{"formula": "monoclinic YCAt", "sg": "#12", "xc": "r²SCAN+D4", "G [GPa]": 14, "E [GPa]": 36}